Calculated properties

- clean (111) surface of copper, (cyclopentadienyl)tris(dimethylamido)hafnium adsorbed on a full inhibitor layer of benzenethiol (bound by PhSH → C6H5S* + ½ H2; 5.4 per nm²), in-plane cell area 1.48 nm²: transition-state theory on r²SCAN+rVV10 (remark: not checked against measurements; with estimated vibrations) base-10 logarithm of the rate constant for desorption of the intact molecule in s⁻¹ at 150 °C 12.7
- hydroxylated (1̄11) surface of monoclinic ZrO₂, with 4.5 bridging OH groups per nm², tetrakis(dimethylamido)zirconium adsorbed on a full inhibitor layer of (dimethylamino)trimethylsilane (bound by SiMe3(NMe2) + H* → SiC3H9* + C2H7N; 3.0 per nm²), in-plane cell area 1.33 nm²: transition-state theory on ωB97M-V//r²SCAN+rVV10 (remark: not checked against measurements; with estimated vibrations) base-10 logarithm of the rate constant for desorption of the intact molecule in s⁻¹ at 150 °C 10.7, base-10 logarithm of the rate constant for desorption of the intact molecule in s⁻¹ at 250 °C 12.3
- H-passivated Si(100)-2×1 with each dimer atom bonded to one H, TiI4 adsorbed, in-plane cell area 1.18 nm²: transition-state theory on optB88-vdW//r²SCAN+rVV10 (remark: not checked against measurements) base-10 logarithm of the rate constant for desorption of the intact molecule in s⁻¹ at 150 °C 11.2, base-10 logarithm of the rate constant for desorption of the intact molecule in s⁻¹ at 250 °C 12.3
- clean (110) surface of molybdenum, tetrakis(dimethylamido)molybdenum adsorbed on a full inhibitor layer of (dimethylamino)trimethylsilane (bound by SiMe3(NMe2) → SiC5H14N* + ½ H2; 2.0 per nm²), in-plane cell area 1.54 nm²: transition-state theory on r²SCAN+rVV10 (remark: not checked against measurements; with estimated vibrations) base-10 logarithm of the rate constant for desorption of the intact molecule in s⁻¹ at 150 °C 12.6
- methylated a-SiO₂ (SiOCH model) with 2.8 Si-CH₃ and 1.4 OH per nm², tricarbonyl(trimethylenemethane)ruthenium adsorbed on a full inhibitor layer of butylphosphonic acid (bound by BuPO3H2 + OH* → PC4H10O3* + H2O; 0.7 per nm²), in-plane cell area 1.45 nm²: transition-state theory on rev-vdW-DF2//r²SCAN+rVV10 (remark: not checked against measurements; one patch of a glass that a learned potential made; the slab may have a lower form; with estimated vibrations) base-10 logarithm of the rate constant for desorption of the intact molecule in s⁻¹ at 150 °C 12.8
- β-phase Si₃N₄(0001) covered by 6.0 OH and 6.0 NH per nm², tetrakis(dimethylamido)hafnium adsorbed on a full inhibitor layer of (dimethylamino)trimethylsilane (bound by SiMe3(NMe2) + H* → SiC3H9* + C2H7N; 2.0 per nm²), in-plane cell area 1.50 nm²: transition-state theory on optB88-vdW//r²SCAN+rVV10 (remark: not checked against measurements; the slab has a lower form; with estimated vibrations) base-10 logarithm of the rate constant for desorption of the intact molecule in s⁻¹ at 150 °C 11.9
- clean (0001) surface of ruthenium, (1-ethyl-1,4-cyclohexadiene)(ethylbenzene)ruthenium adsorbed on a full inhibitor layer of bis(dimethylamino)dimethylsilane (bound by SiMe2(NMe2)2 → SiC6H17N2* + ½ H2; 1.9 per nm²), in-plane cell area 1.57 nm²: transition-state theory on rev-vdW-DF2//r²SCAN+rVV10 (remark: not checked against measurements; with estimated vibrations) base-10 logarithm of the rate constant for desorption of the intact molecule in s⁻¹ at 150 °C 12.3
- amorphous HfO₂ film surface with an areal OH density of 6.7/nm², tricarbonyl(trimethylenemethane)ruthenium adsorbed on a full inhibitor layer of trimethoxy(propyl)silane (bound by Si(nPr)(OMe)3 + H* → SiC5H13O2* + CH4O; 2.5 per nm²), in-plane cell area 1.19 nm²: transition-state theory on HSE06-D3(BJ)//r²SCAN+rVV10 (remark: not checked against measurements; one patch of a glass that a learned potential made; with estimated vibrations) base-10 logarithm of the rate constant for desorption of the intact molecule in s⁻¹ at 150 °C 12.8